At the r2SCAN meta-GGA level, a (1 0 0) slab of Al₂Co₃Fe (P4/mmm) (terminated by half a layer of FeAl₂, with 3 Co beneath) shows a surface relaxation Δz of the outer Fe atoms (relative to the slab center, outward positive) of -0.04 Å and a surface relaxation Δz of the outer Al atoms (relative to the slab center, outward positive) of -0.09 Å. At the r²SCAN+rVV10 level, a (1 0 0) slab of cotunnite (PbCl₂) (Cl-terminated, with Pb and Cl beneath) shows a surface relaxation Δz of the outer Cl atoms (relative to the slab center, outward positive) of 0.27 Å. According to r²SCAN+rVV10, a (0 1 0) slab of FeBa₂SbS₅ (Pnma) (Ba-terminated, with S beneath) has a surface relaxation Δz of the outer Ba atoms (relative to the slab center, outward positive) of -0.36 Å. According to r2SCAN meta-GGA, a (0 1 1̄) slab of Sr₂Sc₂B₄O₁₁ (P1̄) (Sr-terminated, with O beneath) has a surface relaxation Δz of the outer Sr atoms (relative to the slab center, outward positive) of -0.68 Å. At the r2SCAN meta-GGA level, the (001) surface of Ca2SiO4 (P21/c) (ending in O over 2 Ca) shows a surface relaxation Δz of the outer O atoms (relative to the slab center, outward positive) of 0.02 Å. At the r2SCAN meta-GGA level, a (213̄0) slab of 6H-ZnS (P6₃mc) (terminated by half a layer of ZnS, with ZnS beneath) shows a surface relaxation Δz of the outer Zn atoms (relative to the slab center, outward positive) of -0.52 Å and a surface relaxation Δz of the outer S atoms (relative to the slab center, outward positive) of 0.09 Å. According to r2SCAN meta-GGA, the (010) surface of CsSO3F (P21/c) (ending in OF over Cs) has a surface relaxation Δz of the outer F atoms (relative to the slab center, outward positive) of 0.13 Å and a surface relaxation Δz of the outer O atoms (relative to the slab center, outward positive) of -0.10 Å. According to r2SCAN meta-GGA, a (101̄1) slab of Al₇Cu₂Ca₃ (R3̄m) (terminated by half a layer of Ca, with Al, Ca and Cu beneath) has a surface relaxation Δz of the outer Ca atoms (relative to the slab center, outward positive) of -0.28 Å. According to r²SCAN+rVV10, a (0 0 1) slab of LaSeCl (Pnma) (Cl-terminated, with La beneath) has a surface relaxation Δz of the outer Cl atoms (relative to the slab center, outward positive) of 0.14 Å. According to r²SCAN+rVV10, a (112̄0) slab of Ba₃N (P6₃/mcm) (Ba-terminated, with 2 Ba beneath) has a surface relaxation Δz of the outer Ba atoms (relative to the slab center, outward positive) of -0.10 Å. At the r2SCAN meta-GGA level, the (100) surface of Fe2As (P4/nmm) (ending in Fe2As over Fe2As) shows a surface relaxation Δz of the outer As atoms (relative to the slab center, outward positive) of 0.24 Å. According to r2SCAN meta-GGA, a (1 1 0) slab of PbAu₂Ca₂ (P4/mbm) (terminated by half a layer of Pb, with Ca beneath) has a surface relaxation Δz of the outer Pb atoms (relative to the slab center, outward positive) of -0.17 Å. According to r2SCAN meta-GGA, the (114) surface of ZrNi2Al5 (I4/mmm) (ending in 2 Al over Ni) has a surface relaxation Δz of the outer Al atoms (relative to the slab center, outward positive) of 0.06 Å. At the r2SCAN meta-GGA level, a (1 0 1̄) slab of CsSiP₂O₇F (P2₁) (F-terminated, with Si, O and CsO₂ beneath) shows a surface relaxation Δz of the outer F atoms (relative to the slab center, outward positive) of 0.14 Å. According to r2SCAN meta-GGA, a (0 1 0) slab of MoW (Cmmm) (MoW-terminated, with MoW beneath) has a surface relaxation Δz of the outer W atoms (relative to the slab center, outward positive) of -0.09 Å and a surface relaxation Δz of the outer Mo atoms (relative to the slab center, outward positive) of -0.08 Å. According to r²SCAN+rVV10, the (001) surface of Sr3AlAs3 (Cmce) (ending in Sr over 2 Sr) has a surface relaxation Δz of the outer Sr atoms (relative to the slab center, outward positive) of 0.00 Å. At the r²SCAN+rVV10 level, the (100) surface of Tl2PdSe2 (Pbam) (ending in Tl over Se and Pd) shows a surface relaxation Δz of the outer Tl atoms (relative to the slab center, outward positive) of 0.18 Å. At the r2SCAN meta-GGA level, the (010) surface of Ta3W (Cmcm) (ending in Ta3W over Ta3W) shows a surface relaxation Δz of the outer W atoms (relative to the slab center, outward positive) of -0.17 Å and a surface relaxation Δz of the outer Ta atoms (relative to the slab center, outward positive) of -0.06 Å. At the r2SCAN meta-GGA level, a (3 0 1) slab of Ti₅N₂ (C2/c) (terminated by Ti₀.₅N₀.₅ (out of Ti₃N₂), with half a layer of Ti, half a layer of Ti, Ti₂.₅N₁.₅ (out of Ti₃N₂) and Ti beneath) shows a surface relaxation Δz of the outer Ti atoms (relative to the slab center, outward positive) of -0.21 Å and a surface relaxation Δz of the outer N atoms (relative to the slab center, outward positive) of -0.11 Å. At the r2SCAN meta-GGA level, the (001) surface of SrPtIn (Pnma) (ending in In over Pt) shows a surface relaxation Δz of the outer In atoms (relative to the slab center, outward positive) of -0.10 Å. According to r2SCAN meta-GGA, the (10-11) surface of YAg2Zn3 (P6/mmm) (ending in half a plane of Zn over Ag) has a surface relaxation Δz of the outer Zn atoms (relative to the slab center, outward positive) of -0.19 Å. According to r²SCAN+rVV10, a (0 1 1) slab of C₁₀H₁₂FeN₆O₂PdS₄ (P1̄) (C-terminated, with H beneath) has a surface relaxation Δz of the outer C atoms (relative to the slab center, outward positive) of -1.00 Å. According to r2SCAN meta-GGA, a (0 0 1) slab of Zn₅Rh (Immm) (terminated by 2 Zn, with RhZn beneath) has a surface relaxation Δz of the outer Zn atoms (relative to the slab center, outward positive) of 0.02 Å. At the r2SCAN meta-GGA level, a (0 0 1) slab of α-PbAlO₄B (O-terminated, with Pb, B, 2 O, O and 2 Al beneath) shows a surface relaxation Δz of the outer O atoms (relative to the slab center, outward positive) of 0.11 Å. At the r2SCAN meta-GGA level, the (10-10) surface of La5NiPb3 (P63/mcm) (ending in Pb over La) shows a surface relaxation Δz of the outer Pb atoms (relative to the slab center, outward positive) of -0.26 Å. According to r2SCAN meta-GGA, the (1-10) surface of CaH4As2O8 (P-1) (ending in H over O) has a surface relaxation Δz of the outer H atoms (relative to the slab center, outward positive) of -0.38 Å. According to r²SCAN+U+rVV10, a (1 1 0) slab of WRb₂Br₆ (C2/m) (RbBr₃-terminated, with W beneath) has a surface relaxation Δz of the outer Br atoms (relative to the slab center, outward positive) of 0.02 Å and a surface relaxation Δz of the outer Rb atoms (relative to the slab center, outward positive) of -0.24 Å. According to r²SCAN+U+rVV10, the (101) surface of CoC8O4F4·4H2O (P-1) (ending in H (out of OH) over O (out of OH) and H) has a surface relaxation Δz of the outer H atoms (relative to the slab center, outward positive) of -0.12 Å. At the r2SCAN meta-GGA level, the (111) surface of ZrHg3 (Pm-3m) (ending in ZrHg3 over ZrHg3) shows a surface relaxation Δz of the outer Hg atoms (relative to the slab center, outward positive) of 0.21 Å and a surface relaxation Δz of the outer Zr atoms (relative to the slab center, outward positive) of -0.37 Å. According to r2SCAN meta-GGA, a (101̄1) slab of AgZr₅Sb₃ (P6₃/mcm) (terminated by half a layer of Ag, with Zr beneath) has a surface relaxation Δz of the outer Ag atoms (relative to the slab center, outward positive) of 0.24 Å. At the r2SCAN meta-GGA level, a (0 0 1) slab of Sn₄Pt (Ccce) (terminated by 2 Sn, with Pt beneath) shows a surface relaxation Δz of the outer Sn atoms (relative to the slab center, outward positive) of -0.05 Å. At the r2SCAN meta-GGA level, a (1 1 1) slab of PbFCl-type NdSeF (Nd-terminated, with Se beneath) shows a surface relaxation Δz of the outer Nd atoms (relative to the slab center, outward positive) of -0.37 Å.